## BaSrCaMgCd2Sb2As2 (space group Cm, No. 8), SL with (m, n) = (1, 1)
GGA-PBEsol results
remark: doubtful: the gap is so narrow that the bands may be inverted
mean electron effective mass: 0.35 electron masses

## ordered ReAl0.5Ga0.5Si (space group P4mm, No. 99), SL with (m, n) = (1, 1)
r2SCAN-L results
mean electron effective mass: 0.54 electron masses

## NaCaSb (space group F-43m, No. 216)
r²SCAN results
mean electron effective mass: 0.54 electron masses

## ordered La2Se1.5S1.5 (space group Pm, No. 6), SL with (m, n) = (1, 1)
r²SCAN results
mean electron effective mass: 0.55 electron masses

## indium monosulfide (space group Pnnm, No. 58)
PBEsol+D3 results
remark: doubtful: it relaxed to a cell whose proportions differ from the given one's by over 8%
mean electron effective mass: 0.22 electron masses
lab value: electron mass 0.4 m_e (orthorhombic)

## ordered In0.25Al0.5Ga0.25As0.25P0.25Sb0.5 (space group P1, No. 1), SL with (m, n) = (1, 1)
r²SCAN results
remark: doubtful
mean electron effective mass: 0.18 electron masses

## MgAlGaSe4 (space group P222, No. 16), SL with (m, n) = (3, 3)
GGA-PBEsol results
mean electron effective mass: 0.19 electron masses

## SnPbSb2O4ICl (space group Cm, No. 8), SL with (m, n) = (2, 2)
DFT-LDA results
mean electron effective mass: 0.38 electron masses

## YScC3N6 (space group P2_1/m, No. 11), SL with (m, n) = (2, 2)
GGA-PBEsol results
mean electron effective mass: 0.90 electron masses

## Al2SeSBrCl (space group Pm, No. 6), SL with (m, n) = (1, 1)
PBEsol+D3 results
mean electron effective mass: 0.32 electron masses

## SrY2Se2S2 (space group P2, No. 3), SL with (m, n) = (2, 2)
GGA-PBEsol results
mean electron effective mass: 0.42 electron masses

## chalcopyrite-type CuPN2
GGA-PBEsol results
mean electron effective mass: 0.42 electron masses

## AgGa3As2Se2 (space group P-4m2)
HLE16 results
mean electron effective mass: 0.09 electron masses

## HfAuGa (space group F-43m, No. 216)
GGA-PBEsol results
mean electron effective mass: 0.36 electron masses

## LiNbO3-type zinc metastannate (space group R3c, No. 161)
optB88-vdW results
mean electron effective mass: 0.19 electron masses

## GeSeS (space group Pc), 1 + 1 superlattice
r2SCAN+D3(BJ) results
mean electron effective mass: 0.63 electron masses

## RbKAuP (space group Ama2)
PBEsol+D3(BJ) results
mean electron effective mass: 0.36 electron masses

## TiSiO4 (space group I41md)
GGA-PBEsol results
mean electron effective mass: 1.87 electron masses

## RbHTe (space group P2_1/m, No. 11)
GGA-PBEsol results
mean electron effective mass: 0.38 electron masses

## Cs2AuCuTe2 (space group C2/m, No. 12)
r2SCAN+D4 results
mean electron effective mass: 0.34 electron masses

## SnPbBiSbO4Cl2 (space group Amm2, No. 38), SL with (m, n) = (1, 1)
LAK results
mean electron effective mass: 0.45 electron masses

## cubic perovskite YAlO3 (space group Pm-3m)
GGA-PBEsol results
mean electron effective mass: 0.45 electron masses

## RbScS2 (space group R3m)
revTPSS results
mean electron effective mass: 0.78 electron masses

## Zn4S2TeSe (space group I-4), 1 + 1 superlattice
SCAN+rVV10 results
mean electron effective mass: 0.14 electron masses

## stannite copper cadmium germanium sulfide
GGA-PBEsol results
mean electron effective mass: 0.08 electron masses

## ordered Ba0.5Sr0.5TiO3 (space group Pmm2, No. 25), SL with (m, n) = (1, 1)
DFT-LDA results
mean electron effective mass: 0.60 electron masses

## Rb2MnBr2Cl2 (space group Cmm2), 2 + 2 superlattice
r²SCAN results
remark: not the ground state; doubtful
mean electron effective mass: 1.23 electron masses

## BaHOBr (space group P63mc)
r²SCAN results
mean electron effective mass: 0.38 electron masses

## ordered Sr0.5Ca0.5GeO3 (space group Pmma, No. 51), SL with (m, n) = (2, 2)
HLE17 results
mean electron effective mass: 0.21 electron masses

## Y2InGaC2O2 (space group P3m1), 1 + 1 superlattice
TASK results
mean electron effective mass: 0.61 electron masses

## cubic CaGeO3 perovskite (space group Pm-3m)
SCAN results
mean electron effective mass: 0.22 electron masses

## In3GaTeSeS2 (space group Pm), 3 + 3 superlattice
GGA-PBEsol results
mean electron effective mass: 0.26 electron masses